Computed values

Within r2SCAN, rhombohedral AgSc3Lu2Se8 (space group R3m) is found to have a conduction-band effective mass of 0.59 mₑ.
Within PBEsol, KSc2BiO6 (space group R3) (at 8 GPa) (remark: without LO-TO splitting) is found to have a highest optical phonon frequency at Γ of 714 1/cm.
Within HSE06, hexagonal ordered Ti2Ga0.5In0.5 (space group P-6m2) is found to have a single-crystal elastic constant C44 of 68.09 GPa, a νH of 0.265, a longitudinal sound velocity vl (polycrystalline) of 5.990 km/s, a transverse sound velocity vt of the polycrystalline aggregate of 3.389 km/s and an elastic Debye temperature θD of 435.4 K.
tetragonal GaLiSe2 (space group P-4m2) was studied in PBEsol, where its formation energy per atom equals -0.86 eV/atom.
Within PBEsol, tetragonal RbCsTeF4Br2 (space group I-4m2) is found to have a ⟨ε∞⟩ of 2.883, an orientationally averaged refractive index in the long-wavelength limit of 1.698 and an optical anisotropy Δn (ne − no) of 0.426.
monoclinic AuNa4IBrCl (space group P2/m) (+0.8% axial strain in the [001] direction) was studied in HSE06, where its computed direct band gap equals 2.862 eV.
Within HLE16, tetragonal ScYSb2O8 (space group I-4m2) (remark: doubtful) is found to have an orientationally averaged effective hole mass (harmonic average) of 3.931 mₑ.
Within HISS, tetragonal AuPtCa2 (space group P4/mmm) is found to have a wavenumber of the lowest-lying optical phonon at the Brillouin zone centre (negative if imaginary) of 55.12 1/cm.
Within PBEsol, Ag2HgBr2I2 (space group P1) (-0.75% biaxial strain in the (010) plane) (remark: doubtful) is found to have a ⟨ε∞⟩ of 5.542 and an orientationally averaged refractive index in the long-wavelength limit of 2.354.
AgScSiSe4 (space group I-4) was studied in WC, where its formation energy per atom equals -0.73 eV/atom.
Within PBEsol, rhombohedral TlAgNa2Cl6 (space group R3) is found to have a formation energy per atom of -1.14 eV/atom.
Within PBEsol, tetragonal VAg2KO4 (space group I-42m) (remark: doubtful) is found to have a ⟨ε∞⟩ of 5.319 and an orientationally averaged refractive index in the long-wavelength limit of 2.306.